Calculated properties

NaCaScBr6 (space group Cc, monoclinic)
functional: r2SCAN+rVV10
ΔEf: -2.01 eV per atom

barium zinc oxide (BaZnO2) (space group Cmcm, orthorhombic)
functional: r2SCAN
ΔEf: -2.26 eV per atom

Ba2Ru2HgAs2 (space group I4/mmm, tetragonal)
functional: r2SCAN+rVV10
ΔEf: -0.78 eV per atom

Li2AuSn (space group F-43m)
functional: r2SCAN
ΔEf: -0.55 eV per atom

PdCuZn2 (space group P4/mmm)
functional: r2SCAN
ΔEf: -0.33 eV per atom

CaRuP (space group P4/nmm, tetragonal)
functional: r2SCAN
ΔEf: -0.92 eV per atom

BaPtGe (space group P213, cubic)
functional: r2SCAN+rVV10
ΔEf: -1.01 eV per atom

zinc-blende beryllium selenide (space group F-43m, cubic)
functional: r2SCAN+rVV10
ΔEf: -0.94 eV per atom